DFT results

* H at the asymmetric 104° grain boundary (2 -3 5)/(-1 0 -1) in MnP-type NiSi, lowest arrangement found, 3.16 solute atoms per nm²: PBEsol (remark: not checked against measurements; the solute changed the boundary's structure; may depend on the cell's size) average segregation energy per solute atom relative to the most stable site in bulk NiSi (negative if bound) -0.63 eV